formula & case & theory & remark & result \\
\hline
dissociation step *RhCl(PF3)2 → *RhCl(PF3) + *PF3 on Cl/Rh(111) with 6.4 Cl atoms per nm² already on the surface & in-plane cell area 1.57 nm² & harmonic transition-state theory on rev-vdW-DF2 & this method missed its lab check on clean surfaces' barriers; the saddle has no imaginary mode on a rigid slab; any barrier to entering the layer is left out; the saddle is mainly another motion than the bond's breaking; may be too fast, as any rise to the separated fragments isn't counted & common logarithm of the reaction probability per surface collision from the gas phase at 300 °C, layer blocking not included -0.3 \\
MoO$_{2}$Br$_{2}$(a) → MoO$_{2}$Br(a) + Br(a) on the Mo(110) surface with a preadsorbed silicon density of 10.7 atoms/nm² & A = 1.12 nm² & harmonic transition-state theory on optB88-vdW//rev-vdW-DF2 & the same calculation in rev-vdW-DF2 missed its lab check on clean surfaces' barriers; no saddle, as the path falls straight to the products; may be too fast, as any rise to the separated fragments isn't counted & log10 of the reaction probability per gas-surface collision at 300 °C 0.0 \\
O$_{2}$* → 2 O* on acac-precovered Ru(0001) (2.5 acac/nm²) & 1.59 nm² cell, acac: acetylacetonate & harmonic transition-state theory on RPBE//rev-vdW-DF2 & the barrier may be far too high, as the top wasn't joined to the reactant; any barrier to entering the layer is left out; no saddle, as the path falls straight to the products & common logarithm of the reaction probability per surface collision from the gas phase at 300 °C, layer blocking not included 0.0 \\
the reaction (CH3)2NNH2* → CH3N(CH2)NH2* + H* on Ir(111) precovered with 11.6 F per nm² & 1.03 nm² cell & harmonic transition-state theory on rev-vdW-DF2 & this method missed its lab check on clean surfaces' barriers; any barrier to entering the layer is left out; may be too fast, as any rise to the separated fragments isn't counted & common logarithm of the reaction probability per surface collision from the gas phase at 300 °C, layer blocking not included 0.0 \\